r2SCAN+rVV10 gives polar orthorhombic (Pca21) ZrO2 with Y on 6.25% of the cation sites and compensating vacancies on 1.56% of the O sites (clamped to the polar phase's (111) plane at -3% biaxial strain, in its own lowest orientation, one quasi-random Zr30Y2O63 cell) an effective coordination number (ECN) of Y of 6.4, a mean bond length around Y of 2.239 angstrom, an effective coordination number (ECN) of Zr of 6.6, a mean bond length around Zr of 2.122 angstrom, an effective coordination number (ECN) of O of 3.4 and a mean bond length around O of 2.127 angstrom.